Hf₂CoGe [Amm2] by DFT-r2SCAN => free-carrier plasma frequency 1.80 eV, root mean square (RMS) electron velocity on the Fermi surface 2.03 ×10⁵ m/s, resistivity–mean free path product (ρλ) 33.7 ×10⁻¹⁶ Ω m², ωp,min 1.69 eV, largest intraband plasma frequency 1.95 eV, ρλ along the most favorable axis 30.6 ×10⁻¹⁶ Ω m²
C₅H₉LuN₂O₈ [C222₁] by r²SCAN+rVV10 => VB1–VB2 splitting 0.00 eV
La2O2ICl [P4mm] by DFT-HSE06 => calculated bandgap 4.9 eV
Rb₂Tl₂PoO₆ [C2/m] by r²SCAN shifted to the HSE06 gap => E_onset (direct absorption, α = 1/μm) 3.00 eV, calculated absorption threshold measured from the band-gap energy 0.40 eV, E_onset (direct absorption, α = 10/μm) 3.02 eV, α at 589 nm (direct transitions only) 0.00 per μm, ideal solar conversion efficiency of a 0.5 micron thick PV cell without phonon-assisted absorption 3.7 %